1. InAl2Sb3 [P3m1, trigonal], carriers: holes: a thermal average over PBEsol's bands (fitted to HSE06's, with spin-orbit coupling) hole conductivity effective mass (HSE06 bands) 0.254 m_0